DFT results

formula, space group, case, method, remark, result
NbIrZn, P-62m, "Li substituting for Zn, 1 in 9", HSE06, doubtful: the cell isn't fully relaxed, ΔE_sub 0.65 eV
cubic ordered Ba0.5Ca0.5Au, Fm-3m, "(110) slab, film thickness 10.7 Å", HSEsol, doubtful, electronic density of states near the Fermi level (within about 0.2 eV) 0.446 states/eV per atom